First-principles data

crystal; symmetry; case; theory; result
Mg14Cd7Zn14GeSe34; Cm; (010) surface; r2SCAN; surface energy 0.40 J m-2
K2MgH4; Pnma; (001) surface; r2SCAN; valence band maximum below the vacuum level 4.59 eV
Ac2O2S; P-3m1; -; r2SCAN+rVV10; computed band gap 3.39 eV
Bi14SnTcAs8S12; P3m1; -; HSE06; computed band gap 0.77 eV
Bi5HfO7(NO3)4F; P1, #1; -; HSE06; computed band gap 3.56 eV
CsTaF6; R-3, #148; -; r2SCAN; formation energy from the elements -3.53 eV per atom
Sc4Ru4Ga; I4mm; -; r2SCAN; "ρ 7.43 g/cm³; formation energy with respect to competing phases -17 meV/atom; cohesive energy of the solid 5.53 eV per atom; electronic density of states at the Fermi level N(EF) 0.39 per eV per atom"
Pb6Y2HfSn2Te13; P-1; -; r2SCAN+rVV10; formation energy from the elements -0.72 eV per atom
Li6InN3; C2/m; -; G0W0@r2SCAN (with r2SCAN's spin-orbit coupling added); "computed G0W0+SOC direct band gap 3.01 eV; computed G₀W₀+SOC gap difference Eg(direct) − Eg(fundamental) 0.00 eV"
MnCoNiGa (100); P4/nmm, #129; -; RPBE; "energy of hydrogen adsorption with the revised Perdew–Burke–Ernzerhof (RPBE) functional -0.70 eV; energy of nitrogen adsorption with the revised Perdew–Burke–Ernzerhof (RPBE) functional -0.62 eV; difference in energy of adsorption (H minus N) at the GGA-RPBE level -0.08 eV"
CoRuP2; P6_3/mmc, #194; -; r2SCAN; atomic volume 12.8 Å3/atom
PbFCl-type DyOCl; -; face: (0 0 1); r2SCAN; area fraction of {001} facets in the Wulff shape 70 %